When O-site P in wurtzite ZnO (net spin 1 μB at charge 0 and 0 μB at charge -1) is calculated with HSE06, the acceptor level (0/-) above E_v is 1.79 eV and the acceptor level (0/-) below E_c is 0.75 eV. Experiment gives ZnO (P63mc) a defect level above the valence band of 123 meV (for P, acceptor, photoluminescence).

When a Si–vacancy defect pair (Si(Hf)–Va(O)) in monoclinic HfO₂ (on the O site with 3 Hf neighbours at a mean 2.08 Å, net spin 0 μB at charge 0 and 1 μB at charge -1) is calculated with DD-r2SCAN, the acceptor level (0/-) above E_v is 4.98 eV and the acceptor level (0/-) below E_c is 1.60 eV.

We ran HSE06 on interstitial Ru in 4H-SiC in P63mc (net spin 1 μB at charge +1 and 0 μB at charge 0, in a metastable form at charge 0) (remark: one charge is never the lowest (negative U)) and found that its donor level (+/0) above E_v is 2.61 eV and its donor level (+/0) below E_c is 0.53 eV.

When a vacancy of S in zinc-blende ZnS in F-43m (net spin 0 μB at charge 0 and 1 μB at charge -1) is calculated with r2SCAN (remark: this method missed its lab check), the acceptor level (0/-) above E_v is 2.47 eV and the acceptor level (0/-) below E_c is 0.24 eV.

When Mg-site Pd in ordered Mg₀.₁₂₅Zn₀.₈₇₅Se in F-43m (an ordered alloy) is calculated with r2SCAN with HSE06 band edges (remark: less sure for a partly filled d or f shell; the host's gap may be too narrow), the donor level (+/0) above E_v is 0.67 eV, the donor level (+/0) below E_c is 1.83 eV, the acceptor level (0/-) above E_v is 1.55 eV and the acceptor level (0/-) below E_c is 0.95 eV.

We ran DD-RSH-CAM on the Ni interstitial in C-type Y₂O₃ (remark: a lower state may be missing; less sure for a partly filled d or f shell; the carriers may be the host's own; a charge may not be stable; the host's gap may be too wide; this method missed its lab check) and found that its double acceptor level (-/2-) above E_v is 6.62 eV and its double acceptor level (-/2-) below E_c is 0.46 eV.

When Zr-site Be in monoclinic ZrO₂ (net spin 0 μB at charge 0 and 1 μB at charge -1, in a metastable form at charge 0) is calculated with DD-r2SCAN (remark: it has rearranged away from the named sites; the same atoms are lower as another defect; one charge is never the lowest (negative U)), the acceptor level (0/-) above E_v is 1.52 eV and the acceptor level (0/-) below E_c is 4.49 eV.

We ran HSE06 on Ti-site Co in rutile (TiO₂) (net spin 4 μB at charge -1 and 3 μB at charge -2) (remark: the spin is unsure; depends on the cell's size) and found that its double acceptor level (-/2-) above E_v is 1.32 eV and its double acceptor level (-/2-) below E_c is 2.10 eV.